DFT results

Crystal & Symmetry & Case & Functional & ΔEf [eV atom⁻¹] \\
\hline
ZrSn2S6 & - & freestanding sheet & r2SCAN & -0.88 \\
SnSi2CGe2 & Imm2, no. 44 & - & PBEsol & 0.18 \\